According to r2SCAN on r2SCAN+rVV10 geometries, a surface W atom (bonded to 10 W, and to Cl and Ti of the adsorbate; 0.1 Å above the adsorbate-free surface's top heavy atom; one of 2 alike) beside the adsorbed product of the step TiCl3* → TiCl2* + Cl* (earlier: TiCl4 dissociates at its bond to Cl) on bare (110)-oriented tungsten surface (adsorbed at an areal density of 0.88/nm²) (remark: the product may have lower forms) has a net Bader charge of the tungsten atom in the ground state of 0.19 e and a QTAIM charge of W in the presence of the core hole, including the hole's charge of -0.41 e.